First-principles data

## B20 FeGe (P213)
r2SCAN results
avg. on-site spring constant k of Fe: 131 N/m
avg. on-site spring constant k of Ge: 139 N/m

## CmCl3 (P63/m)
r2SCAN results
mean on-site interatomic force constant (IFC) for curium: 119 N/m
avg. on-site spring constant k of Cl: 73 N/m

## Na2UF6 (P-3, trigonal)
r2SCAN+U results
avg. on-site spring constant k of Na: 44 N/m
avg. on-site spring constant k of U: 386 N/m
avg. on-site spring constant k of F: 94 N/m

## SrAu2P4 (Fddd, orthorhombic)
r2SCAN results
avg. on-site spring constant k of Sr: 34 N/m
avg. on-site spring constant k of Au: 132 N/m
avg. on-site spring constant k of P: 191 N/m

## hcp Ag (P63/mmc)
r2SCAN results
avg. on-site spring constant k of Ag: 77 N/m

## CuRhAsO6 (P-31c, trigonal)
r2SCAN results
avg. on-site spring constant k of Cu: 127 N/m
avg. on-site spring constant k of Rh: 616 N/m
avg. on-site spring constant k of As: 382 N/m
avg. on-site spring constant k of O: 229 N/m

## AuSn (Pnma, orthorhombic)
r2SCAN results
avg. on-site spring constant k of Au: 65 N/m
avg. on-site spring constant k of Sn: 66 N/m

## Mg2RuH4 (Cmcm, orthorhombic)
r2SCAN results
avg. on-site spring constant k of Mg: 97 N/m
avg. on-site spring constant k of Ru: 428 N/m
avg. on-site spring constant k of H: 85 N/m

## Nd2O2(O2) (C2/m, monoclinic)
r2SCAN results
avg. on-site spring constant k of Nd: 228 N/m
avg. on-site spring constant k of O: 173 N/m

## MoFe2B4 (Immm)
r2SCAN results
avg. on-site spring constant k of Mo: 305 N/m
avg. on-site spring constant k of Fe: 204 N/m
avg. on-site spring constant k of B: 237 N/m

## Ca2P2Se6 (R-3, rhombohedral)
r2SCAN+rVV10 results
avg. on-site spring constant k of Ca: 80 N/m
avg. on-site spring constant k of P: 301 N/m
avg. on-site spring constant k of Se: 118 N/m

## GdLu7O12 (I212121)
r2SCAN results
avg. on-site spring constant k of Gd: 266 N/m
avg. on-site spring constant k of Lu: 255 N/m
avg. on-site spring constant k of O: 178 N/m

## Pb3ZrTi2O9 (Pmm2, orthorhombic)
r2SCAN results
avg. on-site spring constant k of Pb: 96 N/m
avg. on-site spring constant k of Zr: 381 N/m
avg. on-site spring constant k of Ti: 373 N/m
avg. on-site spring constant k of O: 169 N/m

## BaSrCu2O4 (Amm2)
r2SCAN results
avg. on-site spring constant k of Ba: 130 N/m
avg. on-site spring constant k of Sr: 91 N/m
avg. on-site spring constant k of Cu: 242 N/m
avg. on-site spring constant k of O: 139 N/m

## BaNiCr2O8 (R-3, rhombohedral)
r2SCAN+U results
avg. on-site spring constant k of Ba: 65 N/m
avg. on-site spring constant k of Ni: 177 N/m
avg. on-site spring constant k of Cr: 995 N/m
avg. on-site spring constant k of O: 269 N/m

## BaCaAuBi (F-43m)
r2SCAN+rVV10 results
avg. on-site spring constant k of Ba: 71 N/m
avg. on-site spring constant k of Ca: 36 N/m
avg. on-site spring constant k of Au: 12 N/m
avg. on-site spring constant k of Bi: 70 N/m

## La2OTe2 (Ibam)
r2SCAN+rVV10 results
avg. on-site spring constant k of La: 118 N/m
avg. on-site spring constant k of O: 99 N/m
avg. on-site spring constant k of Te: 76 N/m

## Li2GaAlSe4 (I-4, tetragonal)
r2SCAN results
avg. on-site spring constant k of Li: 43 N/m
avg. on-site spring constant k of Ga: 160 N/m
avg. on-site spring constant k of Al: 176 N/m
avg. on-site spring constant k of Se: 126 N/m

## Cs3AuTe2 (R-3c, rhombohedral)
r2SCAN+rVV10 results
avg. on-site spring constant k of Cs: 23 N/m
avg. on-site spring constant k of Au: 94 N/m
avg. on-site spring constant k of Te: 74 N/m

## NiZrF6 (R-3)
r2SCAN+U results
avg. on-site spring constant k of Ni: 234 N/m
avg. on-site spring constant k of Zr: 471 N/m
avg. on-site spring constant k of F: 130 N/m

## HfO2 (P42/nmc)
r2SCAN results
avg. on-site spring constant k of Hf: 342 N/m
avg. on-site spring constant k of O: 232 N/m

## InGaF6 (R-3, rhombohedral)
r2SCAN results
avg. on-site spring constant k of In: 339 N/m
avg. on-site spring constant k of Ga: 366 N/m
avg. on-site spring constant k of F: 140 N/m

## Suzuki-type Li6VCl8
r2SCAN+U results
avg. on-site spring constant k of Li: 24 N/m
avg. on-site spring constant k of V: 161 N/m
avg. on-site spring constant k of Cl: 61 N/m

## cesium hexafluorouranate(V) (R-3, rhombohedral)
r2SCAN+U results
avg. on-site spring constant k of Cs: 30 N/m
avg. on-site spring constant k of U: 627 N/m
avg. on-site spring constant k of F: 107 N/m

## BaRhAsO6 (P312, trigonal)
r2SCAN results
avg. on-site spring constant k of Ba: 80 N/m
avg. on-site spring constant k of Rh: 640 N/m
avg. on-site spring constant k of As: 462 N/m
avg. on-site spring constant k of O: 228 N/m

## silver aluminum sulfide (Pna2_1, orthorhombic)
r2SCAN results
avg. on-site spring constant k of Ag: 45 N/m
avg. on-site spring constant k of Al: 201 N/m
avg. on-site spring constant k of S: 155 N/m

## CuZrF6·4H2O (P2_1/c, monoclinic)
r2SCAN+rVV10 results
avg. on-site spring constant k of Cu: 238 N/m
avg. on-site spring constant k of Zr: 480 N/m
avg. on-site spring constant k of O: 595 N/m
avg. on-site spring constant k of H: 268 N/m
avg. on-site spring constant k of F: 111 N/m

## Li2Ag2TiS4 (I-42m, tetragonal)
r2SCAN results
avg. on-site spring constant k of Li: 31 N/m
avg. on-site spring constant k of Ag: 61 N/m
avg. on-site spring constant k of Ti: 293 N/m
avg. on-site spring constant k of S: 127 N/m

## CaY2O4 (Fd-3m, cubic)
r2SCAN results
avg. on-site spring constant k of Ca: 130 N/m
avg. on-site spring constant k of Y: 253 N/m
avg. on-site spring constant k of O: 150 N/m

## monoclinic lanthanum vanadite
r2SCAN+U results
avg. on-site spring constant k of La: 168 N/m
avg. on-site spring constant k of V: 323 N/m
avg. on-site spring constant k of O: 163 N/m

## FeAuF6 (R-3)
r2SCAN+U results
avg. on-site spring constant k of Fe: 311 N/m
avg. on-site spring constant k of Au: 364 N/m
avg. on-site spring constant k of F: 115 N/m

## niobium oxytriiodide (C2, monoclinic)
r2SCAN+rVV10 results
avg. on-site spring constant k of Nb: 307 N/m
avg. on-site spring constant k of O: 204 N/m
avg. on-site spring constant k of I: 74 N/m